PBEsol run on Cs4SnS4 (space group P-43m, #215) finished: Poisson's ratio (Voigt–Reuss–Hill average) = 0.295, speed of sound (longitudinal, polycrystalline) = 2.507 km s⁻¹, transverse acoustic velocity v_T in polycrystalline form = 1.352 km s⁻¹, θ_D from the mean sound velocity = 135.0 K